According to DFT (r2SCAN), CuAgZn6 (Pmm2) has a reflectivity (450 nm) of 70 %, a reflectivity (550 nm) of 62 %, a reflectivity (633 nm) of 56 % and a reflectivity (650 nm) of 54 %. At the DFT (r2SCAN) level, Nb$_4$InC$_2$N (P-6m2) shows an imaginary part of the dielectric constant due to interband transitions at 3 eV of 17 and an imaginary part of the dielectric constant due to interband transitions at 5 eV of 12. According to DFT (r2SCAN), Mg$_{14}$GaSn (Amm2) has a ħω_p (intraband, unscreened) of 5.58 eV, a lowest principal unscreened plasma frequency of 5.15 eV, an energy of the lowest plasmon mode of 11.53 eV, a localised surface plasmon Q factor (−ε$_1$/ε$_2$) for 633 nm light of 2.2, an opaque-surface solar absorptance α$_{sol}$ of 12 % and a visible light transmittance of a 10 nm film of 20 %. At the r2SCAN+rVV10 level, CuInSiTe4 (I-4) shows an electron effective mass in the ab plane of 0.54 m₀ and an effective mass of electrons along the crystallographic c axis of 0.66 m₀. According to r2SCAN+U, AlTi$_2$VO$_6$ (P1) has a per-atom electron population of the occupied O(2p) states of 5.0 and a DOS-weighted average of E − E$_{VBM}$ over occupied O 2p states of -5.36 eV. According to DFT (r2SCAN), Ti3Zn2Ga4 (C2/m) has an imaginary part of the dielectric constant due to interband transitions at 3 eV of 15 and an imaginary part of the dielectric constant due to interband transitions at 5 eV of 19. At the DFT (r2SCAN) level, NbCrRuZn (F-43m) shows an imaginary part of the dielectric constant due to interband transitions at 0.5 eV of 13, an imaginary part of the dielectric constant due to interband transitions at 0.75 eV of 13, an imaginary part of the dielectric constant due to interband transitions at 1 eV of 21, an imaginary part of the dielectric constant due to interband transitions at 1.25 eV of 41, an imaginary part of the dielectric constant due to interband transitions at 1.5 eV of 46 and an imaginary part of the dielectric constant due to interband transitions at 2 eV of 28. According to r2SCAN+U, CaGe$_2$VO$_7$ (C2) has a shear modulus of elasticity of 56.3 GPa, a modulus of elasticity in tension of 149 GPa, a Poisson's ratio σ of 0.32, a density of 4.33 g/cm^3, a bulk modulus (K) of 133 GPa and an elastic anisotropy (universal index) of 0.82.